amorphous Si₃N₄ with 4.3×10¹⁴ cm⁻² NH₂ and 4.3×10¹⁴ cm⁻² NH, reaction C9H22NO3Si* → C9H20O3Si + NH2* at a full inhibitor layer of (3-aminopropyl)triethoxysilane (bound by APTES → SiC9H22NO3* + H*; 1.7 per nm²), 1.16 nm² supercell by transition-state theory on HSE06-D3(BJ)//r2SCAN+rVV10 (remark: r2SCAN+rVV10 missed its lab check on layers' densities and losses; its edge-sharing tetrahedra may be unusually reactive; one patch of a glass that a learned potential made; the slab has a lower form) -> log₁₀ of the net reaction rate per surface site (s⁻¹) at 150 °C, side reactions ignored -20.9, log₁₀ of the net reaction rate per surface site (s⁻¹) at 250 °C, side reactions ignored -14.5, log₁₀ of the net reaction rate per surface site (s⁻¹) at 350 °C, side reactions ignored -10.2, log₁₀ of the net reaction rate per surface site (s⁻¹) at 450 °C, side reactions ignored -7.0
TiN (100), bare, reaction MoCl5 → MoCl5* (between the inhibitors) at a full inhibitor layer of 1,2-ethanedithiol (bound by ethanedithiol → C2H5S2* + ½ H2; 3.4 per nm²), 1.78 nm² supercell by rev-vdW-DF2//r2SCAN+rVV10 (remark: not checked against measurements; other bonds change too; the inhibitors move aside, over an unknown barrier; the reference layer relaxed to a lower form) -> ΔE_rxn (separated reactants → adsorbed products) -2.22 eV
bare W(110), reaction MoCp2H2 → MoH(C5H5)2* + H* (MoCp2H2 = bis(cyclopentadienyl)dihydridomolybdenum) at a full inhibitor layer of aniline (bound by aniline → C6H6N* + ½ H2; 2.7 per nm²), 1.48 nm² cell, gas at 10 Pa by transition-state theory on r2SCAN+rVV10 (remark: not checked against measurements; a higher saddle may lie on the way; from a constrained structure, not a true saddle; other bonds change too; the inhibitors move aside, over an unknown barrier; the top may be a constrained point on the way into the layer; with estimated vibrations) -> k_B T² d ln k/dT for the reaction from the adsorbed state at 250 °C 0.94 eV, log10 of the frequency factor for reaction of the adsorbed molecule in s⁻¹ at 250 °C 12.1, log10 of the first-order rate constant for reaction of the adsorbed species, in s⁻¹, at 250 °C 3.0, log10 of the reaction probability per impingement at T = 250 °C -6.4
bare (111) face of copper, reaction [C3H7O]* + Ru(EtCp)2 → EtCp* + [C3H7O]Ru(EtCp) (Ru(EtCp)2 = bis(ethylcyclopentadienyl)ruthenium) at a full inhibitor layer of isopropanol (bound by iPrOH → C3H7O* + ½ H2; 3.4 per nm²), 1.48 nm² supercell by optB88-vdW//r2SCAN+rVV10 (remark: not checked against measurements; a lower path may exist; an inhibitor lifts off the surface, over an unknown barrier; from a constrained structure, not a true saddle; includes a rearrangement of the surface; the products lie above the transition state; the top may be a constrained point on the way into the layer) -> transition-state energy relative to the separated reactants 1.40 eV